When a Zn atom (bonded to 4 O; 3.34 Å from the defect) at an O vacancy holding one H (charge +1; as H on metal; the missing O was bonded to 3 In and 1 Zn; nearest metals Zn at 1.8 Å, In at 2.2 Å, In at 2.3 Å, In at 2.5 Å and Zn at 3.0 Å) in InGaZnO4 in the amorphous state is calculated with DFT (r2SCAN) (remark: such values missed their lab check; a learned potential made the glass), the nuclear quadrupole coupling constant C_Q of ⁶⁷Zn is -13.5 MHz and the asymmetry parameter of the nuclear quadrupole interaction is 0.37.